Computed values

first transition state in the aqueous cleavage of the Si-O bond of Si(NH2)(OH)2-OSiH3 (a cluster model of silicon oxynitride) by HO2⁻ (keeping its O-O bond), 3 further explicit waters, etchant at 1 mol/L, associative path; at this point: Si-O forms and H transfer by ωB97M-V/SMD//B3LYP-D4 → Si-O Wiberg bond order (bond to the leaving group) 0.60, intrinsic atomic orbital charge on the central Si 1.83 e, intrinsic atomic orbital charge on the leaving O -1.04 e, Si-O Wiberg bond order (forming bond) 0.29
first transition state for cleavage of the Si–O bond in the SiO2 cluster model Si(OSiH3)2(OH)-OH by H2F3⁻ in aqueous solution, 3 further explicit waters, etchant at 1 mol/L, associative path; at this point: Si-F forms and H transfer by ωB97M-V/SMD//B3LYP-D4 → Si-O Wiberg bond order (bond to the leaving group) 0.61, intrinsic atomic orbital charge on the central Si 1.91 e, intrinsic atomic orbital charge on the leaving O -0.84 e, Si-F Wiberg bond order (forming bond) 0.22
second intermediate in the aqueous cleavage of the Si-O bond of SiF3-OAl(OH)2(H2O) (a cluster model of a silicate of Al) by OH⁻, 3 further explicit waters, etchant at 1 mol/L, associative path; at this point: adduct by ωB97M-V/SMD//B3LYP-D4 → Si-O Wiberg bond order (bond to the leaving group) 0.77, intrinsic atomic orbital charge on the central Si 1.98 e, intrinsic atomic orbital charge on the leaving O -1.08 e
first intermediate in the aqueous cleavage of the Si-O bond of Si(OH)F2-OH by F⁻ with NH4⁺, 3 further explicit waters, etchant at 1 mol/L, its parts already together, associative path; at this point: adduct by ωB97M-V/SMD//B3LYP-D4 → Si-O Wiberg bond order (bond to the leaving group) 0.68, intrinsic atomic orbital charge on the central Si 2.00 e, intrinsic atomic orbital charge on the leaving O -0.88 e
first intermediate in the aqueous cleavage of the Si-O bond of SiF-O at a corner of the cage Si4O6, whose other corners bear H (a cluster model of SiO2) by H3PO4, 3 further explicit waters, etchant at 1 mol/L, associative path; at this point: adduct by ωB97M-V/SMD//B3LYP-D4 → Si-O Wiberg bond order (bond to the leaving group) 0.64
second transition state in the aqueous cleavage of the Si-O bond of Si(CH3)(OH)2-OSiH3 (a cluster model of a low-k organosilicate) by acid hydrolysis with H3O⁺, no further explicit waters, etchant at 1 mol/L, associative path; at this point: Si-O breaks by ωB97M-V/SMD//B3LYP-D4 → Si-O Wiberg bond order (bond to the leaving group) 0.17, intrinsic atomic orbital charge on the central Si 1.83 e, intrinsic atomic orbital charge on the leaving O -0.85 e
second transition state in the aqueous cleavage of the Si-O bond of SiF3-OAl(OH)3⁻ (a cluster model of a silicate of Al) by F⁻, 3 further explicit waters, etchant at 1 mol/L, associative path; at this point: Si-O forms by ωB97M-V/SMD//B3LYP-D4 (remark: continuum solvation is poor at so high a charge) → Si-O Wiberg bond order (bond to the leaving group) 0.70, intrinsic atomic orbital charge on the central Si 2.00 e, intrinsic atomic orbital charge on the leaving O -1.07 e, Si-O Wiberg bond order (forming bond) 0.11
SiF3-OZr(OH)3 in an aqueous medium, before any attack on the bond shown by the dash by ωB97M-V/SMD//B3LYP-D4 → Si-O Wiberg bond order (bond to the leaving group) 0.90, intrinsic atomic orbital charge on the central Si 2.12 e, intrinsic atomic orbital charge on the leaving O -0.98 e, HOMO energy -11.556 eV, LUMO energy (may be a diffuse state) 0.479 eV